{"compound": "orthorhombic Sr₃Ga₃Al₂", "space_group": "Cmcm", "method": "DFT-r2SCAN", "mean interband ε2 from 800 to 2500 nm": 23}
{"compound": "rhombohedral CaIn₁₂Sn₆", "space_group": "R3̄", "method": "DFT-r2SCAN", "nearest neighbours (In–Sn) [Å]": 3.00, "nearest neighbours (In–In) [Å]": 3.02, "nearest neighbours (Ca–Sn) [Å]": 3.23}
{"compound": "tetragonal CsRb₂TaPo₄", "space_group": "I4̄2m", "method": "r²SCAN+rVV10", "electrons per atom (filled shells, Cs 5p)": 6.0, "band centre from the valence band top (filled shells, Cs 5p) [eV]": -8.65, "electrons per atom (filled shells, Rb 4p)": 6.0, "band centre from the valence band top (filled shells, Rb 4p) [eV]": -11.27, "electrons per atom (filled shells, Ta 5d)": 3.7, "band centre from the valence band top (filled shells, Ta 5d) [eV]": -1.75}
{"compound": "hexagonal ScZr₂Zn₆", "space_group": "P6/mmm", "method": "DFT-r2SCAN", "mean Bader basin volume (Sc) [Å³]": 11.9, "mean Bader basin volume (Zr) [Å³]": 15.8, "mean Bader basin volume (Zn) [Å³]": 18.3}